{"compound": "Sb in Si(001) exposed to H at Δμ_H = −0.28 eV", "method": "r2SCAN", "excess surface free energy per unit area [J/m²]": 0.603, "critical Δμ for surface clearing [eV]": -1.06, "phase-boundary distance [eV]": 0.12, "E_segr [eV]": -1.43}